Simulation summary

bare W(110), surface W atom (bonded to H and 10 W, and to C of the adsorbate; level with the adsorbate-free surface's top heavy atom; one of 2 alike) beside the adsorbed product of the step Et* → CH2=CH2* + H* (earlier: Et is adsorbed alone), coverage 0.88 per nm² by RPBE ΔSCF on r2SCAN+rVV10 geometries (remark: its lab check passed, but had no case like this; the product may have lower forms) → W 4f7/2 binding energy (referenced to the Fermi level, calibrated to one measured line) 31.22 eV, XPS chemical shift of W 4f7/2 from the substrate component -0.17 eV